DFT results

1. Sc3Ga2Al4 (C2/m): DFT (r2SCAN) absorption cross section per unit volume of a small sphere in water from 400 to 700 nm 13 μm²/μm³, absorption cross section per unit volume of a small sphere in water from 700 to 1350 nm 4.7 μm²/μm³
2. GaNi$_{6}$V (P4/mmm): DFT (r2SCAN) interband ε$_{2}$ at 3 eV 15, interband ε$_{2}$ at 5 eV 6.0
3. SnU$_{2}$Tl$_{2}$Se$_{6}$ (C2/m): r²SCAN+rVV10 electric field gradient (EFG) V$_{zz}$ at thallium nuclei -5.18 ×10²¹ V/m², η of the EFG at Tl 0.01, electric field gradient (EFG) V$_{zz}$ at tin nuclei -1.72 ×10²¹ V/m², η of the EFG at Sn 0.10
4. Ga$_{2}$Fe$_{3}$ (R-3m): DFT (r2SCAN) avg. Bader charge (Fe) 0.03 e, avg. Bader charge (Ga) -0.05 e
5. Al$_{3}$NiSc (Pnma): DFT (r2SCAN) ε′(633 nm) 0.58, Im(ε) at 633 nm 18
6. Heusler AlHfCu$_{2}$: DFT (r2SCAN) ⟨V$_{Bader}$⟩(Cu) 17.1 Å3, ⟨V$_{Bader}$⟩(Hf) 13.7 Å3, ⟨V$_{Bader}$⟩(Al) 10.5 Å3
7. TaCo4Au (F-43m): DFT (r2SCAN) 5d-projected electron count per Ta site in the occupied bands 4.2, tantalum 5d band centre (filled states only, Fermi level at zero) -3.10 eV, 3d-projected electron count per Co site in the occupied bands 7.8, cobalt 3d band centre (filled states only, Fermi level at zero) -2.90 eV, 5d-projected electron count per Au site in the occupied bands 9.6, gold 5d band centre (filled states only, Fermi level at zero) -5.61 eV
8. TiPa$_{3}$Rb$_{3}$S$_{8}$ (R-3m): r²SCAN+rVV10 calculated direct band gap 0.09 eV, calculated band gap including spin-orbit coupling 0.06 eV